formula & space group & system & method & result \\
\hline
MgSb2Te4 & R-3m, rhombohedral & temperature: 300, bands: hse06, carriers: electrons, doping: 19 & AMSET without the carriers' screening of phonons (r2SCAN's bands fitted to HSE06's, with spin-orbit coupling) & μ_e (AMSET, 300 K) 174 cm2/V·s; μ_e (AMSET, 300 K, second-best axis) 206 cm2/V·s; polar optical phonon (POP) fraction of intrinsic electron scattering at 300 K 95 %; polar optical phonon scattering rate of electrons in the pure crystal at 300 K 41.2 per ps; electron drift mobility μ computed using AMSET at a carrier density of 10¹⁹ cm⁻³ and 300 K 151 cm2/V·s; electron conductivity σ_n at 300 K (10¹⁹ electrons/cm³, AMSET) 241 S/cm \\
NaLi3Ag2Sb2 & P-4m2, tetragonal & - & r2SCAN+rVV10 & density 5.56 g/cm³; energy relative to the most stable decomposition products 14 meV/atom; E_coh per atom 2.70 eV atom⁻¹ \\
AuSi & Pmma, orthorhombic & - & DFT (r2SCAN) & magnetic moment per atom 0.00 μB per atom \\
Sb6Te2Se & R-3m & - & r2SCAN+rVV10 & mean atomic volume 32.2 Å^3/atom \\